We ran r²SCAN+rVV10 on a short-circuited metal-insulator-metal stack (metal: Mo(110), insulator: wurtzite Al0.67Sc0.33N(0001)) (8 cation planes thick, ordered alloy with zigzag chains of the rarer cation, bcc Mo strained to fit the film, abrupt single-domain model, with 1 N removed and 1 O added for each outermost cation at its top interface, polarized toward the top interface, at the interface that the polarization points toward) (remark: not checked against measurements; the film reconstructed here) and found that its Al(film)–Mo(electrode) contacts per unit interface area is 24.1 per nm², its shortest Al(film)–Mo(electrode) distance is 2.51 Å, its mean separation of film Al and electrode Mo atoms in contact across the interface is 2.86 Å, its Sc(film)–Mo(electrode) contacts per unit interface area is 14.5 per nm², its shortest Sc(film)–Mo(electrode) distance is 2.81 Å and its mean separation of film Sc and electrode Mo atoms in contact across the interface is 3.21 Å.